DFT results

W$_2$Si [#70] | r2SCAN, from the optical spectrum | intraband plasma frequency: 3.36 eV
FeCo$_4$Ga [#12] | Meep, on r2SCAN | extinction ratio of the wire-grid polariser at a wavelength of 193 nm: 24.1 dB | wire-grid polarizer transmittance at 193 nm: 28 %
Na$_2$EuGeS$_4$ [#121] | HSE06 | calculated E$_{gap}$: 2.60 eV
Ti$_5$Sn$_2$C$_3$ [#166] | r2SCAN | magnetic moment per atom: 0.00 μB per atom
Ti$_6$ON$_2$ [#136] | r2SCAN | calculated E$_{gap}$: 0.00 eV
BiRhS [#198] | strained cells' levels (r2SCAN, without spin-orbit coupling) | conduction-band deformation potential: 3.4 eV
GaVO$_4$ [#63] | r2SCAN+U | calculated E$_g$^dir: 3.64 eV | calculated band gap with SOC: 3.59 eV
B2 FeCo [#221], (210) facet | r2SCAN | electron work function: 4.33 eV